First-principles data

Compound & Symmetry & Case & Method & HSE06 bandgap used in the calculation [eV] \\
\hline
HfOs₂Si & Fm3̄m & temperature: 900, bands: hse06, carriers: holes, doping: 19 & r²SCAN's bands fitted to HSE06's (without spin-orbit coupling) & 1.12 \\